Computed values

Q: What does DFT-LDA give for β-Sn in I41/amd?
A: The density of states within about 0.2 eV of the Fermi level is 0.506 states/eV per atom and the mean Fermi velocity is 12.28 10⁵ m/s.

Q: What does DFT (PBE) give for YGa2 in P6/mmm, hexagonal?
A: The density of states within about 0.2 eV of the Fermi level is 0.429 states/eV per atom and the mean Fermi velocity is 6.285 10⁵ m/s.

Q: What does r2SCAN meta-GGA give for PtCoO2 in R-3m, rhombohedral (remark: doubtful)?
A: The density of states within about 0.2 eV of the Fermi level is 0.123 states/eV per atom.

Task: estimate the DFT (PBE) result for a (11-20) film of MgBi (about 9 Å thick, with Pb for the outermost Mg).
Answer: density of states within about 0.2 eV of the Fermi level 0.469 states/eV per atom

Task: estimate the DFT (PBEsol) result for the (1 1 0) surface of GeNiSi in F-43m, cubic (7.9 Å film).
Answer: density of states within about 0.2 eV of the Fermi level 0.298 states/eV per atom

Q: What does DFT (PBEsol) give for a (10-10) film of nickel monotelluride (NiTe) (about 10 Å thick)?
A: The density of states within about 0.2 eV of the Fermi level is 0.587 states/eV per atom.

Q: What does DFT (PBEsol) give for the (11-20) surface of FePtNi in P3m1, trigonal (5.3 Å film)?
A: The density of states within about 0.2 eV of the Fermi level is 1.129 states/eV per atom, the spin polarisation near the Fermi level is -59.99 % and the largest spin moment on one atom is 3.019 μB.

Q: What does DFT (PBE) give for a (0001) film of Ti (about 14 Å thick, with Co for the outermost Ti)?
A: The density of states within about 0.2 eV of the Fermi level is 1.244 states/eV per atom, the spin polarisation near the Fermi level is 12.60 % and the largest spin moment on one atom is 1.080 μB.

Task: estimate the DFT (PBEsol) result for the (1 1 1) surface of L12 MnNi3 (8.2 Å film).
Answer: density of states within about 0.2 eV of the Fermi level 1.138 states/eV per atom, spin polarisation near the Fermi level -24.51 % and largest spin moment on one atom 3.564 μB

Q: What does r2SCAN meta-GGA give for Hf2TaC3 in P-3m1?
A: The density of states within about 0.2 eV of the Fermi level is 0.208 states/eV per atom.

Q: What does DFT (PBE) give for a (010) film of TaWMo (about 14 Å thick (on the ordered crystal's own axes), with Re for the outermost Mo)?
A: The density of states within about 0.2 eV of the Fermi level is 0.587 states/eV per atom.

Q: What does DFT (PBE) give for the (1 0 0) surface of LaNi2P2 in I4/mmm, tetragonal (6.0 Å film)?
A: The density of states within about 0.2 eV of the Fermi level is 0.817 states/eV per atom.